Calculations on Ni segregated to the coincidence interface between Mo(110) and N-terminated wurtzite AlN(000-1) (most energetically favourable site, 1 impurity atom per 0.84 nm², cell matching 6:5, misorientation 19.5°, strain on AlN 1.4%/-0.6%) with r²SCAN (remark: an idealized interface, with no sites tried inside the AlN) yield a smallest Ni-Mo spacing around the Ni solute of 2.47 Å, a smallest Ni-N spacing around the Ni solute of 2.70 Å, a smallest Ni-Al spacing around the Ni solute of 2.91 Å, a Bader charge on the Ni solute atom of -0.36 e, a Hirshfeld magnetic moment of the nickel solute of 0.00 Bohr magnetons and a Voronoi volume of the Ni solute of 14.9 Å^3.
Calculations on hexagonal cobalt in P6<sub>3</sub>/mmc, No. 194 (under equibiaxial tensile strain in the (0001) plane, relaxed along the normal) with GGA-PBEsol yield a dilatation (V − V<sub>0</sub>)/V<sub>0</sub> at ε<sub>biaxial</sub> = 0.8% of 1.2 %, a dilatation (V − V<sub>0</sub>)/V<sub>0</sub> at ε<sub>biaxial</sub> = 2% of 2.9 %, a dilatation (V − V<sub>0</sub>)/V<sub>0</sub> at ε<sub>biaxial</sub> = 4% of 5.8 %, a dilatation (V − V<sub>0</sub>)/V<sub>0</sub> at ε<sub>biaxial</sub> = 6% of 8.6 %, a dilatation (V − V<sub>0</sub>)/V<sub>0</sub> at ε<sub>biaxial</sub> = 8% of 11.3 % and a dilatation (V − V<sub>0</sub>)/V<sub>0</sub> at ε<sub>biaxial</sub> = 10% of 13.7 %.
With HSE06 on r2SCAN+rVV10 geometries, we obtain for Er-substituted m-phase Hf<sub>0.5</sub>Zr<sub>0.5</sub>O<sub>2</sub> (P21/c) with an Er cation fraction of 6.25% and a compensating O-vacancy fraction of 1.56% (epitaxially strained to the (111) plane of the polar phase at 0% biaxial strain, in its own lowest-energy orientation, single Hf<sub>15</sub>Zr<sub>15</sub>Er<sub>2</sub>O<sub>63</sub> SQS) (remark: not checked against measurements; the monoclinic phase is strongly distorted; 4f levels left out) a highest occupied state relative to that of the polar Pca2_1 film (anion alignment) of -0.08 eV and a conduction band edge relative to that of the polar Pca21 film, with levels aligned at the anions of 0.43 eV.
With DLPNO-CCSD(T)/CBS//B3LYP-D4 plus ωB97M-V/SMD solvation, we obtain for the aqueous cleavage of the Si-C bond of SiF<sub>3</sub>-C<sub>2</sub>H<sub>5</sub> (a cluster model of a low-k film, as made or after a plasma) by water (in neat water with 3 additional explicit waters, associative route) (remark: this method missed its lab check; in ωB97M-V/SMD it lies below a neighboring minimum, so is no barrier from that side) a relative Gibbs energy of TS1 (Si-O formation, 25 °C, separated reactants taken as zero) of 34.8 kJ/mol.
With r2SCAN on HSE06 geometries, we obtain for a defect pair of an In-on-Hf substitution and a N-on-O substitution (In<sub>Hf</sub>–N<sub>O</sub>) in monoclinic hafnia in P2<sub>1</sub>/c, No. 14 (charge +1, spin 1/2, on the O site with 3 Hf at a mean 2.08 Å, about C1 symmetry, nucleus: O with 3 Hf at 2.07 to 2.16 Å, 2.59 Å from the atom with the most spin) (remark: in a test radical the isotropic part was over 25% off the all-electron value) an isotropic ¹⁷O HFCC of -9.04 MHz and a ¹⁷O dipolar hyperfine coupling T (A∥ = a<sub>iso</sub> + 2T) of -6.24 MHz.
With DD-r2SCAN, we obtain for a defect pair of an Al-on-Si substitution and F at an interstitial site (Al<sub>Si</sub>–F<sub>i</sub>) in quartz (silica) in P3<sub>2</sub>21, No. 154 (N↑ − N↓ equivalent to 1 μB at q = +1 and 0 μB at q = 0) (remark: the same atoms are lower as another defect; such values missed their lab check) a vertical emission energy for radiative electron capture at charge state +1 of 7.06 eV, a vertical electron photoionization energy of the defect in charge state 0 of 10.31 eV, a vertical emission energy for recombination of a valence band hole with the defect in charge state 0 of 0.27 eV and a vertical photoionisation energy for hole release from charge state +1 of 3.52 eV.
With r²SCAN, we obtain for BAs in F-43m (in compression along [111], other stresses relaxed) a length of the most stretched B–As bond at 10% compressive strain of 2.054 Å, a length of the most stretched B–As bond at 12% compressive strain of 2.052 Å, a length of the most stretched B–As bond at 14% compressive strain of 2.052 Å, a length of the most stretched B–As bond at 16% compressive strain of 2.052 Å, a length of the most stretched B–As bond at 18% compressive strain of 2.054 Å and a length of the most stretched B–As bond at 20% compressive strain of 2.059 Å.
With r²SCAN, we obtain for a Zn atom (bonded to 4 O; 2.81 Å from the defect) at interstitial H (charge -1; as a hydroxyl; nearest metals Zn at 2.2 Å, Zn at 2.4 Å, Zn at 2.4 Å, Zn at 2.4 Å and Zn at 2.8 Å) in amorphous gallium zinc oxide with an atomic Ga:Zn ratio of 1:5 (remark: not checked against measurements; a learned potential made the glass; it may ionize in a larger cell; metals trap two of the electrons, and in HSE06 such forms are almost never as stable as charge +1; includes a lasting rearrangement of the glass; without the cell's charged background, about 0.2 eV higher per unit of positive charge; with the core hole its sign may differ) a Zn 1s XPS binding energy shift (initial-state approximation) referenced to the mean of all Zn sites in the defect-free film of -0.19 eV and an initial-state zinc 1s core-electron binding energy minus that of the same atom without the defect of 0.02 eV.
Calculations on the reaction Al(CH3CH(CH2)CH3)3* → Al(CH3CH(CH2)CH3)2* + CH3CH(CH2)CH3* on Al-terminated RuAl(100) precovered with 1.9 tmm per nm² (1.61 nm² cell, tmm: trimethylenemethane) with optB88-vdW//rev-vdW-DF2 (remark: the same calculation in rev-vdW-DF2 missed its lab check on clean surfaces' barriers; any barrier to entering the layer is left out) yield a transition-state energy referenced to the vapor-phase reactant of -0.39 eV.
Calculations on an O atom (bonded to 2 In and 1 Zn; 3.84 Å from the defect) at an O vacancy holding one H (charge -1; as H on metal; the missing O was bonded to 2 In and 1 Zn; nearest metals In at 1.8 Å, In at 1.9 Å, Zn at 2.2 Å, Ga at 2.8 Å and Ga at 3.0 Å) in non-crystalline InGaZnO<sub>4</sub> with LAK on r2SCAN geometries (remark: such values missed their lab check; a learned potential made the glass; the structure isn't a minimum in HSE06; it may ionize in a larger cell; metals trap two of the electrons, and in HSE06 such forms are almost never as stable as charge +1) yield an oxygen-17 quadrupolar coupling C_Q of 4.41 MHz.
With harmonic transition-state theory on optB88-vdW//rev-vdW-DF2, we obtain for MoO<sub>2</sub>Cl<sub>2</sub>* → MoOCl<sub>2</sub>* + O* on Mo(321) precovered with 12.6 NH/nm² (slab area 1.11 × 10⁻¹⁴ cm² per cell) (remark: the same calculation in rev-vdW-DF2 missed its lab check on clean surfaces' barriers; the barrier may be far too high, as the path may not begin at the reactant's lowest pose; the layer rearranges into a higher form than its reference, and a lower one may exist; the barrier may be far too high, as the top wasn't joined to the reactant; no saddle, as the path falls straight to the products; may be too fast, as any rise to the separated fragments isn't counted) a common logarithm of the reaction probability per surface collision from the gas phase at 300 °C, layer blocking not included of 0.0.
With r2SCAN+rVV10//rev-vdW-DF2, we obtain for the scission of MeCpH* into MeCp* and H* on the Rh(100) slab (MeCpH: 1-methylcyclopentadiene) (remark: not checked against measurements) a surface reaction energy ΔE, each adsorbate in its own cell of -0.82 eV.
Calculations on the reaction Mo((CH3)3CN)2(N(CH3)2)2(g) + 2 SiH3N(CH3)2(g) → MoSi2(s) + 2 CH3C(CH2)CH3(g) + 4 CH3NCH2(g) + 6 H2(g) + N2(g) with ωB97M-V with measured sublimation enthalpies and rev-vdW-DF2's formation energy of the solid (remark: this method missed its lab check) yield a heat of reaction at 298 K (ΔH) of 2.80 eV.
Calculations on an O atom (bonded to 3 In and 1 Ga; 2.94 Å from the defect) at interstitial H (charge +1; as a hydroxyl; nearest metals Ga at 2.5 Å, In at 2.6 Å, In at 2.8 Å, In at 2.8 Å and In at 3.1 Å) in amorphous In-Ga-Zn-O (In:Ga:Zn = 2:3:1) with HSE06 on r2SCAN geometries (remark: such values missed their lab check; a learned potential made the glass; the sign means little, as η is near 1) yield an oxygen-17 quadrupolar coupling C_Q of -2.66 MHz.
Calculations on a defect pair of a C antisite on the Si site and a missing Si atom (C<sub>Si</sub>–v<sub>Si</sub>) in 4H-silicon carbide (h-site Si next to h-site Si, N↑ − N↓ equivalent to 1 μB with defect charge +1 and 0 μB with defect charge 0) with r²SCAN (remark: the same atoms are lower as another defect; may be a broken-symmetry spin state; the spin is unsure; such barriers missed their lab check, and real ones can be far lower) yield a classical thermal barrier for hole capture from the 1D configuration-coordinate model, starting charge state 0 of 0.07 eV.
Calculations on a Ga atom (bonded to 4 O; 3.94 Å from the defect) at an O vacancy holding one H (charge +1; as H on metal; the missing O was bonded to 2 In and 1 Ga; nearest metals In at 1.9 Å, In at 2.1 Å, Ga at 2.8 Å, Zn at 3.3 Å and Ga at 3.4 Å) in amorphous In-Ga-Zn oxide (In:Ga:Zn = 1:3:2) with r²SCAN (remark: not checked against measurements; a learned potential made the glass; without the cell's charged background, about 0.2 eV higher per unit of positive charge; with the core hole its sign may differ) yield a Ga 1s XPS binding energy shift (initial-state approximation) referenced to the mean of all Ga sites in the defect-free film of -0.35 eV and an initial-state gallium 1s core-electron binding energy minus that of the same atom without the defect of 0.04 eV.
With HSE06 on r2SCAN geometries, we obtain for an O atom (bonded to 3 Ga; 2.83 Å from the defect) at interstitial H (charge -1; as H on metal; nearest metals Ga at 1.5 Å, In at 2.3 Å, Ga at 2.3 Å, Ga at 3.5 Å and Ga at 3.5 Å) in amorphous indium gallium oxide with an atomic In:Ga ratio of 1:5 (remark: such values missed their lab check; a learned potential made the glass; usually not the lowest form at this charge; includes a lasting rearrangement of the glass) an oxygen-17 quadrupolar coupling C_Q of 5.32 MHz.
Calculations on the reactant complex (RC) for the ligand-exchange reaction WH<sub>2</sub>Cl<sub>3</sub> + SiH<sub>4</sub> → WH<sub>3</sub>Cl<sub>2</sub> + SiH<sub>3</sub>Cl in the gas phase (spin doublet) with ωB97X-D3(BJ) yield a W–Si distance for the extra bond between the two reactants of 3.00 Å, a Mayer bond order of the additional W–Si bond between the two reactants of 0.26, a net charge of the first reactant fragment from Hirshfeld population analysis of -0.10 e and a net unpaired spin population on the atoms from the first reactant of 0.95.
With r²SCAN, we obtain for a Ti-on-Mg substitution (Ti<sub>Mg</sub>) in cubic MgZn<sub>3</sub>Se<sub>4</sub> in P-43m, No. 215 (atomically ordered alloy) a QTAIM charge of the Ti atom with the defect in the +2 charge state of 1.74 e, a QTAIM charge of the Ti atom with the defect in the +1 charge state of 1.61 e and a QTAIM charge of the Ti atom with the defect in the 0 charge state of 1.35 e.
Calculations on the reaction Mg* + F* + Al(CH3)3(g) → Mg(CH3)* + AlF(CH3)2(g) at a top Mg atom (originally bonded to 3 O and 3 F) on fluorinated MgO(111), with 13.1 F per nm² (1.22 nm² cell) with RPBE//r2SCAN+rVV10 (remark: not checked against measurements) yield a ΔE of ligand uptake of 1.14 eV.
With r²SCAN, we obtain for Ti on Al's site in wurtzite AlN in P63mc (net spin 1 μB at charge 0 and 2 μB at charge -1) (remark: such energies were too low in their lab check) a vertical electron photoionization energy of the defect in charge state -1 of 1.28 eV and a vertical emission energy for recombination of a valence band hole with the defect in charge state -1 of 3.63 eV.
With r²SCAN, we obtain for Fe on Si's site in Ti3SiC2 in P63/mmc (remark: not checked against measurements) a solution energy of Fe relative to bulk Fe and bulk Si of 1.41 eV.
With HSE06 (partly with r2SCAN force constants) + T-matrix and Boltzmann transport, we obtain for a Cl-on-N substitution (Cl<sub>N</sub>) in zinc-blende boron nitride (neutral defects at 1e20 cm⁻³) (remark: the same calculation in r2SCAN missed its lab check; from a small supercell, whose images affect the defect strongly) a lattice thermal conductivity at 300 K with defect scattering from the mass difference only of 539 W/m-K and a phonon thermal conductivity at 300 K with defect-induced force-constant changes but no mass difference of 476 W/m-K.
Calculations on the reaction Ir(hfac)(CO)2* + H* → Ir(CO)2* + Hhfac* on Ir(211) precovered with 5.5 H per nm² (1.82 nm² cell, Hhfac: hexafluoroacetylacetone (enol), hfac: hexafluoroacetylacetonate) with harmonic transition-state theory on optB88-vdW//rev-vdW-DF2 (remark: the same calculation in rev-vdW-DF2 missed its lab check on clean surfaces' barriers; may be too fast, as any rise to the separated fragments isn't counted) yield a common logarithm of the rate constant of the forward reaction in s⁻¹ per site, at 200 °C and unit coverages of 5.8, a common logarithm of the rate constant of the forward reaction in s⁻¹ per site, at 300 °C and unit coverages of 7.1 and a common logarithm of the rate constant of the forward reaction in s⁻¹ per site, at 400 °C and unit coverages of 8.0.
Calculations on an O atom (bonded to 2 Ga and 2 Zn; 2.60 Å from the defect) at interstitial H (charge -1; as H on metal; nearest metals Ga at 1.6 Å, Zn at 1.8 Å, Ga at 2.8 Å, Ga at 2.9 Å and Ga at 3.0 Å) in amorphous In-Ga-Zn-O (In:Ga:Zn = 1:4:1) with r²SCAN (remark: not checked against measurements; a learned potential made the glass; usually not the lowest form at this charge; without the cell's charged background, about 0.2 eV higher per unit of positive charge; with the core hole its sign may differ) yield an O 1s XPS binding energy shift (initial-state approximation) referenced to the mean of all O sites in the defect-free film of -0.69 eV and an initial-state oxygen 1s core-electron binding energy minus that of the same atom without the defect of -0.29 eV.
With LAK on r2SCAN geometries, we obtain for an In atom (bonded to 4 O; 3.14 Å from the defect) at interstitial H (charge -1; as a hydroxyl; nearest metals Zn at 2.6 Å, In at 2.7 Å, In at 3.0 Å, In at 3.1 Å and In at 3.1 Å) in amorphous In-Ga-Zn oxide (In:Ga:Zn = 2:1:1) (remark: such values missed their lab check, which had only other elements; a learned potential made the glass; metals trap two of the electrons, and in HSE06 such forms are almost never as stable as charge +1; includes a lasting rearrangement of the glass) a ¹¹⁵In C_Q of 256 MHz.
With r²SCAN, we obtain for zirconium at the [1-10] tilt Σ3 (112) symmetric coincidence-site-lattice grain boundary in BCC W (on the W site under the strongest compression, 1 solute/0.74 nm²) (remark: this method missed its lab check) a dopant or impurity segregation energy, bulk W substitutional site as zero (negative if trapped) of 0.12 eV.
With ωB97M-V/SMD//B3LYP-D4, we obtain for the aqueous cleavage of the Si-O bond of SiF3-OAl(OH)3⁻ (a cluster model of a silicate of Al) by F⁻ (3 further explicit waters, etchant at 1 mol/L, associative path) (remark: this method missed its lab check; continuum solvation is poor at so high a charge; the metal has fewer neighbors than in many solids, so may react far more easily than its film; the metal may hold too few waters; forms with a further bridge, which can be much lower, were left out) a ΔG‡ at 25 °C (maximum rise in G from the reactants or any prior minimum) of 48.3 kJ/mol and a decadic logarithm of the Eyring–Polanyi rate per bond in s⁻¹ at 25 °C with etchant at 1 mol dm⁻³ of 4.3.
Calculations on C in place of Si at the MoSi<sub>2</sub>(110) (tetragonal) / TiN(111) (N-terminated) coincidence interface (solute coverage 1 atom per 0.71 nm², 4:9 coincidence cell, 0.1° rotation, TiN strained 0.9% and 0.6%) with RPBE (remark: the same calculation in r2SCAN missed its lab check; an idealized interface, with no sites tried inside the TiN; the fracture surfaces are metastable) yield a Rice-Wang embrittlement energy per solute atom, signed negative for embrittlers and positive for cohesion enhancers, solute ending up on the MoSi<sub>2</sub> fracture surface of -0.52 eV.
Calculations on an O atom (bonded to 2 Si at 1.62 to 1.64 Å with an angle of 146°; 4.3 Å from the defect's centre; 0.5 Å into the amorphous SiO2 from the interface) at a Si vacancy with added 2 H (charge -1; spin moment 1 μB; 3.4 Å into the Si from the interface) in a stack of Si(001)–SiO<sub>2</sub> interface model 3 with HSE (remark: one small model of the interface) yield a ground-state intrinsic atomic orbital (IAO) charge on the oxygen atom of -0.90 e.
With RPBE, we obtain for Ti diffusion along the Σ11 (332)[1-10] symmetric tilt grain boundary in fcc Al (remark: the same calculation in r2SCAN missed its lab check; may depend on the cell's width) an activation energy difference relative to bulk diffusion, along the easiest direction of -0.74 eV and an activation energy in the easiest direction minus the bulk value, plus the segregation energy of -0.78 eV.
With transition-state theory on r2SCAN+rVV10, we obtain for the ligand transfer F* + TaCl5 → Cl* + TaFCl4, which hands Cl to a top Al atom (originally bonded to 3 O and 3 F) on fluorinated (0001)-oriented alpha-phase Al<sub>2</sub>O<sub>3</sub>, fluorine areal density 15.3×10¹⁴ cm⁻² (periodic surface cell, 1.37 nm² in area) (remark: this method missed its lab check on barriers; a lower path may exist; a surface atom is also pulled from its site; the products lie above the transition state) a log10 of the rate in s⁻¹ at which a free site reacts over the barrier with the gas at 1 Torr, 150 °C of -22.9, a log10 of the rate in s⁻¹ at which a free site reacts over the barrier with the gas at 1 Torr, 250 °C of -18.4, a log10 of the rate in s⁻¹ at which a free site reacts over the barrier with the gas at 1 Torr, 350 °C of -15.2, a base-10 logarithm of the forward rate constant in s⁻¹ at 150 °C, with the adsorbed state as the initial state of -14.5, a base-10 logarithm of the forward rate constant in s⁻¹ at 250 °C, with the adsorbed state as the initial state of -9.3 and a base-10 logarithm of the forward rate constant in s⁻¹ at 350 °C, with the adsorbed state as the initial state of -5.7.